- ScGaAl2N4 (Cmmm, orthorhombic), +1% biaxial strain parallel to (100): r²SCAN Tr(κL)/3 at 300 K 11.06 W/(m·K), κl,avg (300 K, no isotope scattering) 11.10 W/(m·K)